HSE06+D3 gives TlIn3(OH)8F4 [P-1] a magnetization M of 0.00 μ_B/atom.
r2SCAN meta-GGA predicts that Ni3Ir [Pm-3m] has a magnetization M of 0.83 μ_B/atom.
r2SCAN meta-GGA gives ZrIr [Pmma] a magnetization M of 0.00 μ_B/atom.
DFT (PBEsol) gives CaFe2Ni3 [P6/mmm] a magnetization M of 1.17 μ_B/atom.
r2SCAN meta-GGA predicts that B2O3 [Pbcn] has a magnetization M of 0.00 μ_B/atom.
r2SCAN meta-GGA predicts that TiGeF6 [P213] has a magnetization M of 0.00 μ_B/atom.
r2SCAN meta-GGA predicts that RbCa2Ta3O10 [P21/c] has a magnetization M of 0.00 μ_B/atom.
r2SCAN+D4 gives ZrF2 [P63/mmc] a magnetization M of 0.00 μ_B/atom.
BEEF-vdW predicts that ZnAl3GeN5 [Cm] has a magnetization M of 0.00 μ_B/atom.
HSE06 hybrid DFT gives Sr2NF [R-3m] a magnetization M of 0.00 μ_B/atom.
r2SCAN meta-GGA predicts that cubic Ba2YTaO6 has a magnetization M of 0.00 μ_B/atom.
vdW-DF-cx gives LaRu2Si [Cmcm] a magnetization M of 0.00 μ_B/atom.
r2SCAN+D4 gives Ta2Sb3S4 [P-1] a magnetization M of 0.00 μ_B/atom.
r2SCAN+rVV10 gives CaMgAsI [R-3m] a magnetization M of 0.00 μ_B/atom.
r2SCAN meta-GGA gives CuP15 [P21/c] a magnetization M of 0.00 μ_B/atom.
r2SCAN meta-GGA predicts that ordered WSe1.5S0.5 [P63/mmc] has a magnetization M of 0.00 μ_B/atom.
r2SCANh predicts that Mg3SeS2 [Cc] has a magnetization M of 0.00 μ_B/atom.
r2SCAN meta-GGA gives Mg9Hg8Br18 [P-3m1] a magnetization M of 0.00 μ_B/atom.
r2SCAN meta-GGA gives Ni5Pd2 [Ibam] a magnetization M of 0.65 μ_B/atom.
r2SCAN meta-GGA gives Co6Pt18BP3 [P4/mmm] a magnetization M of 0.61 μ_B/atom.
r2SCAN meta-GGA predicts that RbMo2HgSb5 [I4/mcm] has a magnetization M of 0.00 μ_B/atom.
r2SCAN meta-GGA predicts that Ra2InNbO6 [Fm-3m] has a magnetization M of 0.00 μ_B/atom.
r2SCAN+rVV10 gives CaAu2Te2 [I41/amd] a magnetization M of 0.00 μ_B/atom.
r2SCAN+rVV10 gives Cu3Al5As2Se6 [I213] a magnetization M of 0.00 μ_B/atom.
r2SCAN+U gives NiRh2O4 [Imma] a magnetization M of 0.00 μ_B/atom.
r2SCAN meta-GGA predicts that Y3Pd6Al2 [Im-3m] has a magnetization M of 0.00 μ_B/atom.
r2SCAN+rVV10 gives Th2SiC [R-3m] a magnetization M of 0.00 μ_B/atom.
r2SCAN+rVV10 predicts that Rb2ZnBe2Te4 [Ibam] has a magnetization M of 0.00 μ_B/atom.
r2SCAN meta-GGA predicts that UCo2AsN [Cmcm] has a magnetization M of 0.00 μ_B/atom.
r2SCAN+rVV10 gives TiMoCo2Si2 [Pmn21] a magnetization M of 0.00 μ_B/atom.
r2SCAN+D3 gives GdAs23Te12Se24 [Cm] (remark: the magnetic order is undecided) a magnetization M of 0.12 μ_B/atom.
HSE06 hybrid DFT predicts that ScAlO3 perovskite has a magnetization M of 0.00 μ_B/atom.